According to r2SCAN, orthorhombic La2MgNi2 [Cmmm, no. 65] has a Drude plasma energy ħΩ_p of 3.67 eV, an RMS Fermi velocity of 4.03 ×10⁵ m/s, a resistivity–mean free path product (ρλ) of 15.3 ×10⁻¹⁶ Ω m², a lowest plasma frequency ω_p of 3.00 eV, a Drude plasma energy (maximum over directions) of 4.28 eV and a product of bulk resistivity and mean free path (ρ_0λ) along the optimal axis of 11.7 ×10⁻¹⁶ Ω m².

At the r2SCAN level, hexagonal BaCa2Zn6 [P6/mmm, no. 191] shows a Drude plasma energy ħΩ_p of 4.87 eV, an RMS Fermi velocity of 5.95 ×10⁵ m/s, a resistivity–mean free path product (ρλ) of 13.6 ×10⁻¹⁶ Ω m², a lowest plasma frequency ω_p of 4.69 eV, a Drude plasma energy (maximum over directions) of 5.21 eV and a product of bulk resistivity and mean free path (ρ_0λ) along the optimal axis of 11.3 ×10⁻¹⁶ Ω m².

According to r2SCAN+U, CuMg4O5 [I4/mmm] has a Drude plasma energy ħΩ_p of 1.36 eV, an RMS Fermi velocity of 3.32 ×10⁵ m/s, a resistivity–mean free path product (ρλ) of 93.4 ×10⁻¹⁶ Ω m², a lowest plasma frequency ω_p of 0.08 eV, a Drude plasma energy (maximum over directions) of 1.67 eV and a product of bulk resistivity and mean free path (ρ_0λ) along the optimal axis of 62.3 ×10⁻¹⁶ Ω m².

According to r2SCAN, monoclinic Ti3Nb2Mn [P21/m, no. 11] has a Drude plasma energy ħΩ_p of 3.13 eV, an RMS Fermi velocity of 2.44 ×10⁵ m/s, a resistivity–mean free path product (ρλ) of 13.9 ×10⁻¹⁶ Ω m², a lowest plasma frequency ω_p of 3.02 eV, a Drude plasma energy (maximum over directions) of 3.33 eV and a product of bulk resistivity and mean free path (ρ_0λ) along the optimal axis of 12.7 ×10⁻¹⁶ Ω m².

According to r2SCAN, orthorhombic La4Au2O [Cmce, no. 64] has a Drude plasma energy ħΩ_p of 2.34 eV, an RMS Fermi velocity of 2.49 ×10⁵ m/s, a resistivity–mean free path product (ρλ) of 25.1 ×10⁻¹⁶ Ω m², a lowest plasma frequency ω_p of 1.42 eV, a Drude plasma energy (maximum over directions) of 2.84 eV and a product of bulk resistivity and mean free path (ρ_0λ) along the optimal axis of 17.5 ×10⁻¹⁶ Ω m².

According to r2SCAN, triclinic MgAu3Ge [P-1, no. 2] has a Drude plasma energy ħΩ_p of 5.54 eV, an RMS Fermi velocity of 9.77 ×10⁵ m/s, a resistivity–mean free path product (ρλ) of 16.8 ×10⁻¹⁶ Ω m², a lowest plasma frequency ω_p of 4.00 eV, a Drude plasma energy (maximum over directions) of 7.16 eV and a product of bulk resistivity and mean free path (ρ_0λ) along the optimal axis of 10.9 ×10⁻¹⁶ Ω m².

According to r2SCAN, cubic Sc2CoRu [Fm-3m, no. 225] has a Drude plasma energy ħΩ_p of 3.91 eV, an RMS Fermi velocity of 3.57 ×10⁵ m/s and a resistivity–mean free path product (ρλ) of 12.5 ×10⁻¹⁶ Ω m².

According to r2SCAN, orthorhombic ScIrGa4 [Cmcm, no. 63] has a Drude plasma energy ħΩ_p of 4.74 eV, an RMS Fermi velocity of 6.96 ×10⁵ m/s, a resistivity–mean free path product (ρλ) of 15.8 ×10⁻¹⁶ Ω m², a lowest plasma frequency ω_p of 3.51 eV, a Drude plasma energy (maximum over directions) of 5.85 eV and a product of bulk resistivity and mean free path (ρ_0λ) along the optimal axis of 10.4 ×10⁻¹⁶ Ω m².

According to r2SCAN, monoclinic V2Pd8Ag [C2/m, no. 12] has a Drude plasma energy ħΩ_p of 3.33 eV, an RMS Fermi velocity of 2.86 ×10⁵ m/s, a resistivity–mean free path product (ρλ) of 15.2 ×10⁻¹⁶ Ω m², a lowest plasma frequency ω_p of 3.13 eV, a Drude plasma energy (maximum over directions) of 3.71 eV and a product of bulk resistivity and mean free path (ρ_0λ) along the optimal axis of 13.1 ×10⁻¹⁶ Ω m².

At the r2SCAN level, CrRh2Pd [P4/mmm] shows a Drude plasma energy ħΩ_p of 5.76 eV, an RMS Fermi velocity of 4.47 ×10⁵ m/s, a resistivity–mean free path product (ρλ) of 7.19 ×10⁻¹⁶ Ω m², a lowest plasma frequency ω_p of 3.62 eV, a Drude plasma energy (maximum over directions) of 6.58 eV and a product of bulk resistivity and mean free path (ρ_0λ) along the optimal axis of 5.66 ×10⁻¹⁶ Ω m².

At the r2SCAN level, hexagonal BaIr3Zn2 [P6/mmm, no. 191] shows a Drude plasma energy ħΩ_p of 3.61 eV, an RMS Fermi velocity of 3.12 ×10⁵ m/s, a resistivity–mean free path product (ρλ) of 14.5 ×10⁻¹⁶ Ω m², a lowest plasma frequency ω_p of 3.52 eV, a Drude plasma energy (maximum over directions) of 3.79 eV and a product of bulk resistivity and mean free path (ρ_0λ) along the optimal axis of 14.2 ×10⁻¹⁶ Ω m².

According to r2SCAN, monoclinic La4Pd2Ag5 [P2/m, no. 10] has a Drude plasma energy ħΩ_p of 2.96 eV, an RMS Fermi velocity of 3.52 ×10⁵ m/s, a resistivity–mean free path product (ρλ) of 21.1 ×10⁻¹⁶ Ω m², a lowest plasma frequency ω_p of 2.66 eV, a Drude plasma energy (maximum over directions) of 3.17 eV and a product of bulk resistivity and mean free path (ρ_0λ) along the optimal axis of 17.8 ×10⁻¹⁶ Ω m².

According to r2SCAN, tetragonal Ti3PdIn2 [P4/mmm, no. 123] has a Drude plasma energy ħΩ_p of 3.12 eV, an RMS Fermi velocity of 3.80 ×10⁵ m/s, a resistivity–mean free path product (ρλ) of 20.4 ×10⁻¹⁶ Ω m², a lowest plasma frequency ω_p of 1.72 eV, a Drude plasma energy (maximum over directions) of 3.62 eV and a product of bulk resistivity and mean free path (ρ_0λ) along the optimal axis of 14.9 ×10⁻¹⁶ Ω m².

According to r2SCAN, hexagonal Zr6PtSe2 [P-62m, no. 189] has a Drude plasma energy ħΩ_p of 3.00 eV, an RMS Fermi velocity of 4.20 ×10⁵ m/s, a resistivity–mean free path product (ρλ) of 24.0 ×10⁻¹⁶ Ω m², a lowest plasma frequency ω_p of 1.53 eV, a Drude plasma energy (maximum over directions) of 4.72 eV and a product of bulk resistivity and mean free path (ρ_0λ) along the optimal axis of 10.1 ×10⁻¹⁶ Ω m².

According to r2SCAN, Sc3RuGa3 [C2/m] has a Drude plasma energy ħΩ_p of 3.13 eV, an RMS Fermi velocity of 3.48 ×10⁵ m/s, a resistivity–mean free path product (ρλ) of 19.2 ×10⁻¹⁶ Ω m², a lowest plasma frequency ω_p of 1.38 eV, a Drude plasma energy (maximum over directions) of 4.90 eV and a product of bulk resistivity and mean free path (ρ_0λ) along the optimal axis of 8.44 ×10⁻¹⁶ Ω m².

According to r2SCAN, Ag5SF4 [I4/m] has a Drude plasma energy ħΩ_p of 1.90 eV, an RMS Fermi velocity of 2.05 ×10⁵ m/s, a resistivity–mean free path product (ρλ) of 29.4 ×10⁻¹⁶ Ω m², a lowest plasma frequency ω_p of 1.14 eV, a Drude plasma energy (maximum over directions) of 2.87 eV and a product of bulk resistivity and mean free path (ρ_0λ) along the optimal axis of 13.3 ×10⁻¹⁶ Ω m².

According to r2SCAN, Ti4Ru7Sb6 [Im-3m] has a Drude plasma energy ħΩ_p of 1.63 eV, an RMS Fermi velocity of 1.65 ×10⁵ m/s and a resistivity–mean free path product (ρλ) of 35.9 ×10⁻¹⁶ Ω m².

According to r2SCAN, Au4SnSb3 [Imm2] has a Drude plasma energy ħΩ_p of 5.44 eV, an RMS Fermi velocity of 8.09 ×10⁵ m/s, a resistivity–mean free path product (ρλ) of 14.6 ×10⁻¹⁶ Ω m², a lowest plasma frequency ω_p of 5.24 eV, a Drude plasma energy (maximum over directions) of 5.66 eV and a product of bulk resistivity and mean free path (ρ_0λ) along the optimal axis of 13.8 ×10⁻¹⁶ Ω m².

At the r2SCAN level, tetragonal TaNb2Zn [P4/mmm, no. 123] shows a Drude plasma energy ħΩ_p of 4.80 eV, an RMS Fermi velocity of 4.18 ×10⁵ m/s, a resistivity–mean free path product (ρλ) of 9.78 ×10⁻¹⁶ Ω m², a lowest plasma frequency ω_p of 4.39 eV, a Drude plasma energy (maximum over directions) of 5.00 eV and a product of bulk resistivity and mean free path (ρ_0λ) along the optimal axis of 8.91 ×10⁻¹⁶ Ω m².

According to r2SCAN, orthorhombic La11Rh4Ga9 [Cmmm, no. 65] has a Drude plasma energy ħΩ_p of 2.66 eV, an RMS Fermi velocity of 3.11 ×10⁵ m/s, a resistivity–mean free path product (ρλ) of 23.3 ×10⁻¹⁶ Ω m², a lowest plasma frequency ω_p of 1.74 eV, a Drude plasma energy (maximum over directions) of 3.72 eV and a product of bulk resistivity and mean free path (ρ_0λ) along the optimal axis of 12.9 ×10⁻¹⁶ Ω m².

According to r2SCAN, rhombohedral ScHf3Zr3N8 [R-3m, no. 166] has a Drude plasma energy ħΩ_p of 5.32 eV, an RMS Fermi velocity of 9.46 ×10⁵ m/s, a resistivity–mean free path product (ρλ) of 17.0 ×10⁻¹⁶ Ω m², a lowest plasma frequency ω_p of 5.28 eV, a Drude plasma energy (maximum over directions) of 5.35 eV and a product of bulk resistivity and mean free path (ρ_0λ) along the optimal axis of 16.9 ×10⁻¹⁶ Ω m².

At the r2SCAN level, monoclinic Ti2Rh3Zn2 [C2/m, no. 12] shows a Drude plasma energy ħΩ_p of 3.77 eV, an RMS Fermi velocity of 4.63 ×10⁵ m/s, a resistivity–mean free path product (ρλ) of 18.0 ×10⁻¹⁶ Ω m², a lowest plasma frequency ω_p of 3.52 eV, a Drude plasma energy (maximum over directions) of 4.15 eV and a product of bulk resistivity and mean free path (ρ_0λ) along the optimal axis of 14.9 ×10⁻¹⁶ Ω m².

At the r2SCAN level, cubic Ba4BiSn3O12 [Im-3m, no. 229] shows a Drude plasma energy ħΩ_p of 1.92 eV, an RMS Fermi velocity of 3.65 ×10⁵ m/s and a resistivity–mean free path product (ρλ) of 55.7 ×10⁻¹⁶ Ω m².

At the r2SCAN level, hexagonal Ca2Ir12Si7 [P-6, no. 174] shows a Drude plasma energy ħΩ_p of 1.54 eV, an RMS Fermi velocity of 2.28 ×10⁵ m/s, a resistivity–mean free path product (ρλ) of 52.7 ×10⁻¹⁶ Ω m², a lowest plasma frequency ω_p of 1.00 eV, a Drude plasma energy (maximum over directions) of 2.26 eV and a product of bulk resistivity and mean free path (ρ_0λ) along the optimal axis of 24.4 ×10⁻¹⁶ Ω m².